Computed values

Compound, Case, Theory, Remark, "Segregation energy at the most stable site, relative to the most stable site in bulk Ru (negative = bound) [eV]"
Mg guest atoms at the symmetric (112̄3)[11̄00] tilt boundary of hcp Ru, 1.21 solute atoms per nm², DFT (r2SCAN), this method missed its lab check, -1.29